Simulation summary

compound; symmetry; theory; largest persistent d-electron local moment in the paramagnet [μB]; maximum instantaneous local moment of a d shell [μB]; mass enhancement m*/m
PtNb3Hf2; R-3m; PBEsol+DMFT; 0.094; 1.739; 1.068